Simulation summary

r²SCAN run on Cs2PdSe2 in Immm, on the lattice of Cs2PdS2 finished: static permittivity = 8.4
GGA-PBEsol run on CaLu2O4 in Fd-3m finished: static permittivity = 14.0
r2SCAN+D3(BJ)-ATM run on GaAlLi2S3Se in P1 finished: static permittivity = 7.0
r²SCAN run on In2GaAlP4 in I-4 finished: static permittivity = 11.6
r²SCAN run on Mg2SiGeO6 in C2/m finished: static permittivity = 16.6
r²SCAN run on AlGaN2 in R3m, +2% biaxial strain in (10-10), no Poisson relaxation finished: static permittivity = 9.4
LDA run on CsRbCa2Sb2 in P4mm finished: static permittivity = 11.4
GGA-PBEsol run on Na6AsPS8 in Pm finished: static permittivity = 6.0
GGA-PBEsol run on ceria (CeO2) in Fm-3m, -1.5% biaxial strain in the (110) plane finished: static permittivity = 27.1; vs measured: unstrained CeO2 (Fm-3m): static permittivity = 21.2 (293 K, at 0.5 to 1.5 MHz)
r2SCAN+D3(BJ)-ATM run on zircon scandium orthovanadate finished: static permittivity = 17.1
GGA-PBEsol run on Ca2SiGe3O10 in P-1 finished: static permittivity = 11.8
r²SCAN run on PbCdLa2O4Br2 in Amm2 finished: static permittivity = 16.2